Compound	Space group	Case	Theory	Remark	Result
ordered In0.25Ga0.5Al0.25As	P-4m2	Cd at the In position, 1 of 4 replaced	r²SCAN+D3(BJ)	doubtful	total spin moment m_s of the cell 0.265 Bohr magnetons; maximum spin magnetic moment on a single atom 0.029 Bohr magnetons
bismuth oxyselenide	I4/mmm	P at the Se position, 1 of 5 replaced	PBE	doubtful	total spin moment m_s of the cell 1 Bohr magnetons
LaCrAsS	P4/nmm	neutral Cr antisite on the As site, supercell of 32 atoms	HSE06	-	total spin moment m_s of the cell 0.353 Bohr magnetons; maximum spin magnetic moment on a single atom 3.366 Bohr magnetons
ordered Cs0.5Rb0.5InTe2	C2	As at the Te position (site 2 of 2), 1 of 16 replaced	PBEsol	-	total spin moment m_s of the cell 1 Bohr magnetons; maximum spin magnetic moment on a single atom 0.335 Bohr magnetons
ordered CaW0.5Mo0.5O4	C2	Y at the Ca position (site 1 of 2), 1 of 4 replaced	r2SCAN	-	total spin moment m_s of the cell 1 Bohr magnetons; maximum spin magnetic moment on a single atom 0.368 Bohr magnetons
Li2H2SeO5	P21	Hg at the Li position (site 1 of 2), 12.5% Hg substitution	optB88-vdW	doubtful: a missing or small moment may come from starting with too little spin, or none	total spin moment m_s of the cell 0.000 Bohr magnetons; maximum spin magnetic moment on a single atom 0.000 Bohr magnetons
BaSrTi2O6	R3m	N substituting for O (5-fold site), 16.7% N	PBEsol	-	total spin moment m_s of the cell 1 Bohr magnetons
Cs2HgS2	P21/c	Al at the Hg position, 1 of 6 replaced	PBEsol	doubtful: the moment doesn't fit the electron count, so bands are partly filled on this k-mesh	total spin moment m_s of the cell 0.751 Bohr magnetons; maximum spin magnetic moment on a single atom 0.065 Bohr magnetons
ZrTiS4	P-3m1	neutral S interstitial, 24-atom cell	r²SCAN+D3(BJ)	doubtful	total spin moment m_s of the cell 0.250 Bohr magnetons; maximum spin magnetic moment on a single atom 0.044 Bohr magnetons
ordered AlAs0.5Sb0.5	R3m	neutral Al vacancy defect (next to 1 As and 3 Sb), supercell of 28 atoms	PBEsol	doubtful	total spin moment m_s of the cell 0.111 Bohr magnetons; maximum spin magnetic moment on a single atom 0.008 Bohr magnetons
ordered LiGa0.5Al0.5O2	C2221	Sn at the Ga position, 1 of 4 replaced	PBE	-	total spin moment m_s of the cell 0.925 Bohr magnetons; maximum spin magnetic moment on a single atom 0.215 Bohr magnetons
MgZn2O3	Imm2	Mn at the Zn position, 25% Mn substitution	PBEsol+U	-	total spin moment m_s of the cell 5 Bohr magnetons; maximum spin magnetic moment on a single atom 4.001 Bohr magnetons
ordered In0.75Ga0.25Se0.75S0.25	P3m1	Hg at the Ga position, -1.6% biaxial strain in the (0001) plane (indexed on the ordered cell), 1 in 4	PBE+D3(BJ)	doubtful: the moment doesn't fit the electron count, so bands are partly filled on this k-mesh	total spin moment m_s of the cell 0.555 Bohr magnetons; maximum spin magnetic moment on a single atom 0.030 Bohr magnetons
LiNbO3-type lithium tantalate	-	Hf at the Ta position, 25% Hf substitution	LAK	-	total spin moment m_s of the cell 1 Bohr magnetons; maximum spin magnetic moment on a single atom 0.272 Bohr magnetons
tetragonal strontium dicarbide	I4/mmm	La at the Sr position, 1 of 8 replaced	r2SCAN	doubtful: the moment doesn't fit the electron count, so bands are partly filled on this k-mesh	total spin moment m_s of the cell 0.554 Bohr magnetons; maximum spin magnetic moment on a single atom 0.034 Bohr magnetons
AlB5N6	R3	C at the N position (site 2 of 4), 1 of 24 replaced	PBEsol	-	total spin moment m_s of the cell 1 Bohr magnetons; maximum spin magnetic moment on a single atom 0.294 Bohr magnetons